An O atom (bonded to 3 In and 1 Zn at 1.95 to 2.26 Å) in amorphous mixed oxide of indium, gallium and zinc in the atomic proportions 3:1:2 (sample 2, generated by quenching, no defect introduced) was studied in r²SCAN (remark: such values missed their lab check; a learned potential made the glass), where its ¹⁷O QCC (C_Q) equals 2.74 MHz and its asymmetry ηQ of the quadrupole coupling tensor equals 0.43. Within r2SCAN+rVV10, a full inhibitor layer of p-toluidine (bound by toluidine → C7H8N* + ½ H2) on bare Cu(111) (1.48 nm² cell, 4.0 molecules per nm²) is found to have a largest pinhole diameter after desorption of the least strongly bound molecule of 1.6 Å, a surface coverage θ from the molecules' van der Waals radii of 1, a maximum pinhole diameter of 0.4 Å and a ⟨z_top⟩ of the adsorbed molecules relative to the surface of 6.7 Å. Within ωB97M-V//ωB97X-D3(BJ), gaseous Ru(EtCp)(CO)2 (name: dicarbonyl(ethylcyclopentadienyl)ruthenium) (remark: not checked against measurements) is found to have a vertical ionization potential of 6.94 eV, a first adiabatic ionization energy (cation relaxes to a rearranged structure) of 6.53 eV, an EA_v of 1.23 eV, an adiabatic electron affinity (EA_a) of 1.69 eV and a first VDE of the corresponding monoanion of 2.22 eV. An O atom (bonded to 2 In and 2 Zn at 2.05 to 2.10 Å) in amorphous mixed oxide of indium, gallium and zinc in the atomic proportions 4:2:3 (sample 3, generated by quenching, no defect introduced) was studied in r2SCAN with semicore states (remark: such values missed their lab check; a learned potential made the glass), where its ¹⁷O QCC (C_Q) equals 2.96 MHz. Within r²SCAN, Al₀.₆₇Sc₀.₃₃N (wurtzite), Mg content 8.33% and Ti content 8.33% of cation sites (fully relaxed Al₂₄Sc₁₆Ti₄Mg₄N₄₈ supercell, one special quasi-random structure) (remark: the same calculation in r2SCAN+rVV10 missed its lab check) is found to have an ordinary component of the high-frequency dielectric tensor, E ⊥ c of 5.30 and an electronic dielectric constant along [0001] of 5.66. the gas-phase reaction AlHF2 → AlHF + F was studied in PBE0-D3(BJ) (remark: not checked against measurements), where its ΔrH(298 K) equals 631.4 kJ/mol and its ΔS_rxn (298 K, 1 bar) equals 140 J/(mol K). the gas-phase reaction CH3CH(CH3)NH2 → CH3CHCH3 + NH2 was studied in CCSD(T)//PBE0-D3(BJ) (remark: not checked against measurements), where its ΔrH(298 K) equals 356.0 kJ/mol. Within transition-state theory on RPBE//r2SCAN+rVV10, the reaction C2H5* → H* + C2H4(g) (β-hydride elimination; the group's β H atom goes to a surface P atom that is bonded to its site) at two bonded surface atoms (In-C2H5 and bare P) on otherwise adsorbate-free InP(110) surface (1.47 nm² surface cell) (remark: not checked against measurements; the reference surface relaxed to a lower form) is found to have a base-10 logarithm of the barrier-crossing rate constant in s⁻¹ at 400 °C of 5.3, a base-10 logarithm of the barrier-crossing rate constant in s⁻¹ at 550 °C of 6.7 and a base-10 logarithm of the barrier-crossing rate constant in s⁻¹ at 700 °C of 7.6. Within r2SCAN+rVV10, lanthanum-doped wurtzite Al₀.₇₅Sc₀.₂₅N (16.7% of cation sites) ((0001) film, +2% biaxial strain, Al₂₈Sc₁₂La₈N₄₈ SQS cell, homogeneous polarization switching via the h-BN-like structure) is found to have a mean displacement of the anion sublattice relative to the cation sublattice of 0.994 Å and an average dynamical charge per anion along the switching path of -3.04 e. Within BEEF-vdW on rescaled rev-vdW-DF2 geometries, Cu_Si in IrSi(011) (Si termination, depth 4.5 Å) (axis convention b < a < c) (remark: the same calculation in rev-vdW-DF2 missed its lab check on pure metals) is found to have a substitution energy of Cu for Si relative to bulk Cu and bulk Si of 2.51 eV. a bilayer of α-In2Se3-type Ga2Se3 (fourfold side down) in AbBcA CbBaC stacking (site order: bottom to top, uppercase = anion) was studied in rev-vdW-DF2 with spin-orbit coupling (remark: not checked against measurements; rough, as the gap is nearly or fully closed), where its valence band maximum at 0.29 of the way from Γ to M relative to the upper vacuum level equals -6.161 eV, its contribution of layer 1 from the bottom to the valence band maximum equals 0.00 %, its contribution of layer 2 from the bottom to the valence band maximum equals 100 %, its CBM energy at the Γ point referenced to the top-surface vacuum level equals -6.132 eV, its CBM weight on layer 1 from the bottom equals 88 % and its CBM weight on layer 2 from the bottom equals 12 %. hexagonal LaPdSn intermetallic (#189) (r2SCAN-optimized geometry) was studied in LAK, where its Sharvin conductance per unit area through the (0001) plane equals 0.219 ×10¹⁵ S/m², its Sharvin conductance per unit area through the (101̄0) plane equals 0.103 ×10¹⁵ S/m², its Sharvin conductance per unit area through the (112̄0) plane equals 0.103 ×10¹⁵ S/m² and its Sharvin conductance per unit area through the (101̄1) plane equals 0.205 ×10¹⁵ S/m². Within r²SCAN, In-site Mg (MgIn) in indium nitride (InN) is found to have a d_min(Mg–N), q = -1 of 2.09 Å and a magnesium displacement from the lattice site in the -1 charge state of 0.01 Å. Ti-site-substituted SrTiO₃ in the perovskite structure (1 Hf per 4 f.u.) (coherent epitaxial (110) film on SrRuO₃, P1 symmetry, pseudocubic a ≤ b, single-domain state at 0 K and constant strain) was studied in r2SCAN+rVV10 with PBEsol's Born charges and ε∞ (remark: this method missed its lab check; for one orientation of the dopants; seems to include a switch that may be irreversible; the cell is polar, so this may be a frozen ferroelectric's response; r2SCAN+rVV10 missed a lab check of how strain shifts anatase's soft mode; omits the quantum motion that keeps real SrTiO3 non-polar), where its induced OOP polarization at 1 MV/cm (dielectrically softer sense) equals 18.96 μC/cm2 and its energy stored per unit volume at a through-thickness field of 1 MV/cm of the softer polarity equals 3.47 J/cm³. VRh3 (Pm-3m) (r2SCAN structure) was studied in r2SCAN + Boltzmann transport with a constant relaxation time (remark: this method missed its lab check on Hall coefficients for a constant mean free path), where its 295 K ordinary Hall coeff. (low field, − for electrons, + for holes) equals 3.08 ×10⁻¹⁰ m³/C. substitutional Mg on the In site near the amorphous Al₂O₃/bixbyite In₂O₃(001) interface (3.8 Å deep in bixbyite-phase In₂O₃, relative to interface 1) was studied in r²SCAN (remark: one site in one model; shallow levels aren't counted), where its stable charge state with the Fermi level at the valence band maximum of bixbyite In₂O₃ equals 1 e and its stable defect charge at EF − E_VBM = Eg in bixbyite In₂O₃ equals -1 e. O-site N (NO) in sapphire (Al₂O₃) (in the q = -1 charge state) was studied in GGA-PBEsol, where its on-site spring constant k_min of nitrogen in the most compliant direction equals 15.3 eV/Å², its on-site IFC of N (intermediate axis) equals 29.2 eV/Å² and its on-site force constant of N along the stiffest direction equals 36.7 eV/Å². Within r2SCAN+rVV10, the reaction [C2H3O2]* + AlMe2(OiPr) → Me* + [C2H3O2]AlMe(OiPr)* (AlMe2(OiPr) = isopropoxodimethylaluminium) at a full inhibitor layer of acetic acid (bound by AcOH → C2H3O2* + ½ H2; 7.6 per nm²), less one molecule per cell, on bare Ru(0001) (1.57 nm² cell) (remark: not checked against measurements) is found to have an apparent activation energy relative to the separated reactants of -0.71 eV, a ΔE‡ (from the adsorbed state) of 0.45 eV and an energy of the adsorbed products relative to the separated reactants of -2.02 eV. Zn-site Sb (SbZn) in rhombohedral zinc indium gallium oxide (ZnInGaO₄) (#160) (ordered structure, charge state +3, phonon-carrier scattering neglected, defect concentration 1×10²⁰ cm⁻³, directionally averaged) was studied in PBEsol (partly with r2SCAN force constants) + T-matrix and Boltzmann transport (remark: the same calculation in r2SCAN missed its lab check on dopants that give free carriers; the defect's scattering is probably a little low; the real, disordered material conducts heat much less well; probably a little high, from the phonon mesh), where its reduction in lattice thermal conductivity at 300 K equals 25 % and its increase in inverse thermal conductivity at 300 K equals 14 m K/kW. the gas-phase ion-pair formation e⁻ + SnCl2(NMe2)2 → SnCl(NMe2)2⁺ + Cl⁻ + e⁻ was studied in r2SCAN-D4//ωB97X-D3(BJ) (remark: not checked against measurements; a ground state's spin is unsure), where its thermochemical onset at 0 K equals 7.05 eV. Within rev-vdW-DF2, the reaction Mo(cyclo[CCHCHCHCHCH])(C6H6)* → Mo(C6H6)* + cyclo[CCHCHCHCHCH]* on Si-terminated Mo3Si(110) (remark: this method puts whole depositions too far uphill) is found to have a reaction energy relative to isolated adsorbed species, without coadsorbate interactions of -0.59 eV. wurtzite GaN with Sr on 25% of the cation sites and Zr on 25% of the cation sites (stress-free, one quasi-random Ga24Sr12Zr12N48 cell) was studied in r2SCAN+rVV10, where its ECN(Ga) equals 3.8, its mean bond distance of Ga to its bonded neighbours equals 1.968 Å, its ECN(Sr) equals 4.2, its mean bond distance of Sr to its bonded neighbours equals 2.501 Å, its ECN(Zr) equals 3.8 and its mean bond distance of Zr to its bonded neighbours equals 2.080 Å. Zr-site La (LaZr) in m-ZrO₂ (charge +2, spin 3/2, about C1 symmetry, nucleus: O with 3 Zr at 2.09 to 2.27 Å and 1 O at 2.31 Å, 5.33 Å from the atom with the most spin) was studied in DD-PBE0 on HSE06 geometries (remark: a lower, rearranged state exists), where its isotropic ¹⁷O hyperfine constant A_iso equals -16.8 MHz, its anisotropic ¹⁷O hyperfine coupling constant b (A∥ = a + 2b) equals -22.3 MHz, its nuclear quadrupole coupling constant of ¹⁷O equals -6.99 MHz and its Voronoi spin population of the atom equals 0.424 electrons. Within r2SCAN ΔSCF on r2SCAN+rVV10 geometries, a C atom (in C5H7O2; bonded to H and 2 C, and to Si of the surface) of reacted acetylacetone (enol) (split into C5H7O2 (on N and Si) and H (on N)) on bare β-Si3N4(0001) (coverage 0.67 per nm²) (remark: its lab check passed, but had no case like this; the surface is metastable, as it has a lower form; other products may be lower) is found to have an EB(C 1s) (adsorbate-free surface E_vac = 0, calibrated to one experimental line) of 289.80 eV.